Calculated properties

[scalar-relativistic MP2] sodium–xenon neutral-atom pair in isolation, lowest state found, head-on (180° c.m. scattering), c.m. energies (remark: not checked against measurements): minimum interatomic separation R_min in a collision at 1 eV = 2.444 angstrom, minimum interatomic separation R_min in a collision at 3 eV = 2.095 angstrom, minimum interatomic separation R_min in a collision at 10 eV = 1.722 angstrom, minimum interatomic separation R_min in a collision at 30 eV = 1.367 angstrom, minimum interatomic separation R_min in a collision at 100 eV = 1.019 angstrom, minimum interatomic separation R_min in a collision at 300 eV = 0.773 angstrom
[DFT-r2SCAN] rearranged amorphous Si3N4 with NH2 and NH groups, one impact of a neutral 50 eV Ar atom, incident along the normal, on a line that passes 1.12 Å from N 4.2 Å below the top and 0.41 Å from Si 5.2 Å below the top, slab at 0 K, at the moment of the greatest force on the projectile (remark: not checked against measurements; one trajectory, not a mean; a learned potential made the glass): relative potential energy (reference: substrate at rest, projectile far from the surface) = 20.14 eV
[r²SCAN+rVV10] gadolinium-doped wurtzite GaN (8.33% of cation sites), film orientation (0001), biaxial strain -1%, one Ga44Gd4N48 SQS, switching path: uniform, via layered hexagonal: Psp (half the switching charge along c) = 131.5 μC/cm2, mean distance moved by the anions relative to the cations = 1.302 angstrom, anion effective charge Z_eff averaged over its displacement = -2.94 e
[DFT-r2SCAN] diamond cubic Si in Fd-3m, #227, H–vacancy complex (H_i–V_Si), total magnetic moment 0 μB for q = +1 and 1 μB for q = 0 (remark: such energies were too low in their lab check): vertical photoluminescence energy for electron capture at charge +1 = 0.60 eV, vertical optical transition energy for hole ionization at q = +1 = 0.18 eV
[r²SCAN on r²SCAN+rVV10 geometries] Mo(110), with half a layer of O in threefold hollows (2×1), C atom (in C4H10AlO; bonded to H, O and 2 C) of reacted AlMe2(OiPr) (split into C4H10AlO (on Mo and O) and CH3 (on Mo)), coverage 0.89 per nm² (remark: other products may be lower): ground-state QTAIM charge of C = 0.48 e, C Bader charge (core-hole state, incl. hole charge) = -0.57 e, ΔN_Bader of the adsorbate (core-hole state minus ground state, overestimates charge transfer) = 0.37
[LDA + Kubo-Greenwood on PBEsol geometries] MoSi2 in I4/mmm, randomly placed Si vacancies, 12.2 per 100 lattice sites, or 18% of the Si sites, atoms at rest, averaged over directions (remark: not checked against measurements; over 15% unsure, as the sampled cells differ; the host has few or slow carriers, so it may be off severalfold; the lattice partly rebuilt itself on relaxing; a cell changed shape, which a film might not allow; not fully relaxed): ρ_res = 243 micro-ohm cm, concentration-normalised residual resistivity of the defects = 20 μΩ cm per % of sites
[optB88-vdW//r²SCAN+rVV10] clean Cu(111) surface, reaction RuO4 → RuO4* (between the inhibitors) at a full inhibitor layer of aniline (bound by aniline → C6H6N* + ½ H2; 5.4 per nm²), less one molecule per cell,, 1.48 nm² surface unit cell (remark: not checked against measurements): reaction energy from the separated reactants to the adsorbed products = -2.42 eV
[r²SCAN+rVV10] SiMe3(NEt2) adsorbed on amorphous SiO2 with 4.1 F per nm², coverage 0.69 × 10¹⁴ cm⁻², molecular state (remark: one small patch, and a learned potential made the glass; the surface is metastable, as it has a lower form): smallest interatomic distance between non-bonded adsorbate H and surface O atoms = 2.54 angstrom, largest Si-N bond length change, adsorbed minus free molecule = 0.016 angstrom, largest C-N bond length change, adsorbed minus free molecule = 0.010 angstrom
[transition-state theory on optB88-vdW//r²SCAN+rVV10] clean W(110) surface, reaction SiH3(nBu) → SiH2(nBu)* + H* (SiH3(nBu) = butylsilane), supercell area 1.13 nm², p_gas = 10 Pa (remark: r2SCAN+rVV10 missed its lab check on sticking probabilities; an upper limit; no saddle was found): log10 of net reaction events per site per second at 150 °C, disregarding competing reactions = 4.4, log10 of net reaction events per site per second at 250 °C, disregarding competing reactions = 4.4, log10 of net reaction events per site per second at 350 °C, disregarding competing reactions = 4.4, log10 of net reaction events per site per second at 450 °C, disregarding competing reactions = 4.3
[r²SCAN+rVV10] unsupported 8-cation-layer (111) slab cleaved from ferroelectric o-Hf0.5Zr0.5O2 (Pca21), 4 H2O adsorbed per side and 1 H⁺ moved to the negative side from the positive side for every 45 Å², alternately stacked Hf and Zr planes, polar direction parallel to c (remark: not checked against measurements): mean M–(μ_3-O) bond distance on the face with negative bound charge = 2.12 angstrom, average net Bader charge of O with 3 cation neighbors at the P− surface = -1.32 e, mean M–(μ_4-O) bond distance on the face with negative bound charge = 2.17 angstrom, average net Bader charge of O with 4 cation neighbors at the P− surface = -1.34 e, average length of the bond from OH to its 1 coordinating metal ion at the negative polar termination = 2.19 angstrom, mean Bader charge on OH bonded to 1 cation at the negative polar face = -0.69 e
[optB88-vdW//rev-vdW-DF2] AlH2Cl(ads) → AlH2(ads) + Cl(ads) on Al-terminated γ-TiAl(110) (remark: this method puts whole depositions too far uphill; a bond is so stretched that an adsorbate may be little more than its pieces): energy of reaction with all species adsorbed separately = 0.45 eV
[DD-PBE0] amorphous In-Ga-Zn oxide (In:Ga:Zn = 2:2:1) (remark: a learned potential made the glass): ion-clamped dielectric constant = 3.60
[DFT-r2SCAN] Chevrel phase Mo6LuS8, cell and coordinates from the r²SCAN meta-GGA: ballistic conductance per unit area across the (0001) plane = 0.253 ×10¹⁵ S/m², ballistic conductance per unit area across the (10-10) plane = 0.0931 ×10¹⁵ S/m², ballistic conductance per unit area across the (11-20) plane = 0.0931 ×10¹⁵ S/m², ballistic conductance per unit area across the (10-11) plane = 0.166 ×10¹⁵ S/m²
[RPBE//rev-vdW-DF2] surface reaction CHCCHC(ads) + O(ads) → CCHCC(ads) + OH(ads) on Ir(211): activation barrier with respect to the separately adsorbed reactants = 1.68 eV
[scalar-relativistic r²SCAN] gallium–technetium neutral-atom pair in isolation, lowest electronic state found, unrestricted calculation: expectation value of S² at a separation of 1.3 Å = 2.01, expectation value of S² at a separation of 1.4 Å = 2.01, expectation value of S² at a separation of 1.5 Å = 6.04, expectation value of S² at a separation of 1.6 Å = 6.05, expectation value of S² at a separation of 1.8 Å = 6.08, expectation value of S² at a separation of 2 Å = 6.15
[rev-vdW-DF2] H* on Ru(0001) with 7.5 pre-adsorbed CO* per nm², 1.59 nm² surface supercell: adsorbate net charge from Bader charge analysis = -0.24 e, ΔWF on adsorption = -0.01 eV, highest-frequency harmonic mode of the adsorbate = 1178 cm^-1
[scalar-relativistic PBE0] krypton–osmium neutral-atom pair in isolation, lowest-lying state found, measured from the free-atom dissociation limit (remark: not checked against measurements; lacks spin-orbit coupling, which matters here): interaction energy ΔE_int at 3 Å = 0.159 eV, interaction energy ΔE_int at 3.25 Å = 0.084 eV
[ωB97M-V without VV10//ωB97X-D3(BJ)] gaseous MoEt, name: ethylmolybdenum (remark: not checked against measurements): average static electronic dipole polarizability = 14.4 Å3
[PBE0-D3(BJ)//ωB97X-D3(BJ)] gaseous CoOCl⁺, quartet, cation of: chlorooxocobalt (remark: a ground state's spin is unsure): electronic energy of the S = 5/2 state relative to the S = 3/2 state = 0.04 eV
[rev-vdW-DF2] the reaction Al(CH2CHCH2)I* → Al(CH2CHCH2)* + I* on Al/Co-terminated CoAl(110) (remark: this method missed its lab check): intrinsic activation energy of the surface step, from the adsorbed reactant = 0.08 eV
[r²SCAN+rVV10] a-HfO2 slab with 6.7 surface OH per nm², reaction O-H* + B2H6 → O-B2H5* + H2, 1.19 nm² surface unit cell (remark: this method missed its lab check on barriers; a lower path may exist; one patch of a glass that a learned potential made; other bonds change too): Ea from the adsorbed state = 0.77 eV, transition-state energy relative to the separated reactants = 0.21 eV, maximum activation energy from any minimum along the reaction path = 1.12 eV
[HSE06 on r²SCAN geometries] amorphous form of InGaZnO4, O atom (of a hydroxyl; neighbours Ga at 1.95 Å (which has 4 O), In at 2.24 Å (6 O), In at 2.57 Å (5 O); H at 0.969 Å; 0.97 Å from the defect) at interstitial H (charge +1; as a hydroxyl; nearest metals Ga at 2.5 Å, In at 2.6 Å, In at 2.8 Å, Zn at 2.8 Å and Ga at 2.8 Å) (remark: such values missed their lab check; a learned potential made the glass): nuclear quadrupole coupling constant C_Q of ¹⁷O = -5.71 MHz, EFG asymmetry parameter η = 0.69
[RPBE on r²SCAN geometries] Zr on W's site in amorphous W2N, mean over sites (remark: not checked against measurements; a learned potential made the glass; some hops end in hardly any well; some hops differ from the host atom's; sites were chosen for an easy hop of the host's atom): relative activation energy for vacancy hopping vs W (barrier difference less binding) = -1.57 eV
[B3LYP-D4/C-PCM] first intermediate in the aqueous cleavage of the Ge-Si bond of Ge(SiH3)(OH)2-SiH3 (a cluster model of SiGe) by F⁻, 1 further explicit water, etchant at 1 mol/L, associative path; at this point: adduct: length of the Ge–Si bond to the leaving group = 2.388 angstrom, Ge–F distance to the incoming group = 2.315 angstrom, ∠(new ligand–central atom–leaving group) = 79 °